Calculations on a Zn atom (bonded to 4 O and 1 H; to 5 O without the defect; 1.80 Å from the defect) at an O vacancy holding one H (charge -1; as H on metal; the missing O was bonded to 1 In and 3 Zn; nearest metals Zn at 1.9 Å, Zn at 2.1 Å, Zn at 2.1 Å, In at 2.2 Å and Zn at 3.1 Å) in amorphous In-Zn-O with In:Zn = 1:3 with HSE06 on r2SCAN geometries (remark: such values missed their lab check; a learned potential made the glass; it may ionize in a larger cell; metals trap two of the electrons, and in HSE06 such forms are almost never as stable as charge +1) yield a ⁶⁷Zn quadrupole coupling C_Q (eQV_zz/h) of -12.4 MHz.
Calculations on a Zn atom (bonded to 4 O at 1.94 to 2.15 Å) in amorphous In-Zn-O with In:Zn = 1:2 (defect-free, quenched sample 4) with HSE06 on r2SCAN geometries (remark: such values missed their lab check; a learned potential made the glass) yield a ⁶⁷Zn quadrupole coupling C_Q (eQV_zz/h) of -27.3 MHz.
With LAK on r2SCAN geometries, we obtain for a Zn atom (bonded to 4 O; 2.99 Å from the defect) at interstitial H (charge -1; as a hydroxyl; nearest metals Zn at 2.6 Å, Zn at 2.6 Å, Zn at 2.6 Å, Ga at 2.6 Å and Zn at 2.8 Å) in amorphous phase of In-Ga-Zn-O with 1:3:6 cation stoichiometry (remark: such values missed their lab check; a learned potential made the glass; it may ionize in a larger cell; metals trap two of the electrons, and in HSE06 such forms are almost never as stable as charge +1; includes a lasting rearrangement of the glass) a ⁶⁷Zn quadrupole coupling C_Q (eQV_zz/h) of 23.7 MHz.
With LAK on r2SCAN geometries, we obtain for a Zn atom (neighbours O at 1.94, 2.00 and 2.01 Å; H at 1.74 Å; nearest metal Zn at 2.74 Å; 1.74 Å from the defect) at an O vacancy holding one H (charge +1; as H on metal; the missing O was bonded to 2 In and 1 Zn; nearest metals Zn at 2.0 Å, In at 2.1 Å, In at 2.5 Å, Zn at 2.8 Å and Zn at 3.2 Å) in amorphous In-Zn oxide (In:Zn = 1:5) (remark: such values missed their lab check; a learned potential made the glass) a ⁶⁷Zn quadrupole coupling C_Q (eQV_zz/h) of 11.8 MHz and an electric-field-gradient (EFG) asymmetry η of 0.73.
Calculations on a Zn atom (bonded to 3 O and 1 H; to 4 O without the defect; 2.15 Å from the defect) at an O vacancy holding one H (charge -1; as H on metal; the missing O was bonded to 1 Ga and 3 Zn; nearest metals Zn at 1.6 Å, Zn at 2.2 Å, Zn at 2.2 Å, Ga at 2.3 Å and Zn at 3.3 Å) in amorphous Ga-Zn-O with Ga:Zn = 1:5 with DFT (r2SCAN) (remark: such values missed their lab check; a learned potential made the glass; it may ionize in a larger cell; metals trap two of the electrons, and in HSE06 such forms are almost never as stable as charge +1) yield a ⁶⁷Zn quadrupole coupling C_Q (eQV_zz/h) of 44.9 MHz and an electric-field-gradient (EFG) asymmetry η of 0.38.
With HSE06 on r2SCAN geometries, we obtain for a Zn atom (bonded to 4 O at 1.94 to 2.02 Å) (the lower in coupling of 2 such) in amorphous Ga-Zn oxide (Ga:Zn = 1:1) (defect-free, quenched sample 5) (remark: such values missed their lab check; a learned potential made the glass) a ⁶⁷Zn quadrupole coupling C_Q (eQV_zz/h) of 16.5 MHz.
With DFT (r2SCAN), we obtain for a Zn atom (bonded to 4 O; 3.25 Å from the defect) at interstitial H (charge +1; as a hydroxyl; nearest metals In at 2.6 Å, In at 2.7 Å, In at 2.8 Å, Zn at 3.0 Å and In at 3.1 Å) in amorphous In-Zn-O with In:Zn = 1:1 (remark: such values missed their lab check; a learned potential made the glass; the sign means little, as η is near 1) a ⁶⁷Zn quadrupole coupling C_Q (eQV_zz/h) of 27.5 MHz and an electric-field-gradient (EFG) asymmetry η of 0.97.
Calculations on a Zn atom (bonded to 4 O at 1.86 to 2.01 Å) in amorphous In-Ga-Zn oxide (In:Ga:Zn = 1:3:2) (defect-free, quenched sample 6) with DFT (r2SCAN) (remark: such values missed their lab check; a learned potential made the glass) yield a ⁶⁷Zn quadrupole coupling C_Q (eQV_zz/h) of -23.2 MHz and an electric-field-gradient (EFG) asymmetry η of 0.57.
Calculations on a Zn atom (bonded to 4 O; 3.69 Å from the defect) at an O vacancy holding one H (charge -1; as H on metal; the missing O was bonded to 3 In; nearest metals In at 1.8 Å, In at 2.0 Å, In at 3.0 Å, In at 3.5 Å and Zn at 3.5 Å) in amorphous In-Zn-O with In:Zn = 2:1 with HSE06 on r2SCAN geometries (remark: such values missed their lab check; a learned potential made the glass; it may ionize in a larger cell; metals trap two of the electrons, and in HSE06 such forms are almost never as stable as charge +1; includes a lasting rearrangement of the glass) yield a ⁶⁷Zn quadrupole coupling C_Q (eQV_zz/h) of -30.6 MHz.
With LAK on r2SCAN geometries, we obtain for a Zn atom (bonded to 4 O; 3.52 Å from the defect) at an O vacancy holding two H (charge +2; as one H on metal and a hydroxyl; the missing O was bonded to 1 Ga and 3 Zn; nearest metals Ga at 1.7 Å, Zn at 2.1 Å, Zn at 2.3 Å, Zn at 2.9 Å and Ga at 3.4 Å) in amorphous Ga-Zn-O with Ga:Zn = 1:2 (remark: such values missed their lab check; a learned potential made the glass) a ⁶⁷Zn quadrupole coupling C_Q (eQV_zz/h) of -27.0 MHz.
Calculations on a Zn atom (bonded to 4 O at 1.98 to 2.23 Å) in amorphous Ga-Zn-O with Ga:Zn = 2:1 (defect-free, quenched sample 7) with DFT (r2SCAN) (remark: such values missed their lab check; a learned potential made the glass) yield a ⁶⁷Zn quadrupole coupling C_Q (eQV_zz/h) of 22.3 MHz and an electric-field-gradient (EFG) asymmetry η of 0.52.
With LAK on r2SCAN geometries, we obtain for a Zn atom (bonded to 4 O; 2.49 Å from the defect) at an O vacancy holding two H (charge +2; as one H on metal and a hydroxyl; the missing O was bonded to 2 Ga and 1 Zn; nearest metals Ga at 1.8 Å, Ga at 2.1 Å, Zn at 2.5 Å, Ga at 2.9 Å and Ga at 3.1 Å) in amorphous Ga-Zn oxide (Ga:Zn = 5:1) (remark: such values missed their lab check; a learned potential made the glass) a ⁶⁷Zn quadrupole coupling C_Q (eQV_zz/h) of 41.9 MHz.
With DFT (r2SCAN), we obtain for a Zn atom (bonded to 4 O; 3.98 Å from the defect) at interstitial H (charge -1; as a hydroxyl; nearest metals Zn at 2.4 Å, Zn at 2.5 Å, Ga at 2.5 Å, In at 2.8 Å and Ga at 3.0 Å) in amorphous phase of In-Ga-Zn-O with 2:1:3 cation stoichiometry (remark: such values missed their lab check; a learned potential made the glass; metals trap two of the electrons, and in HSE06 such forms are almost never as stable as charge +1; includes a lasting rearrangement of the glass) a ⁶⁷Zn quadrupole coupling C_Q (eQV_zz/h) of 29.8 MHz and an electric-field-gradient (EFG) asymmetry η of 0.74.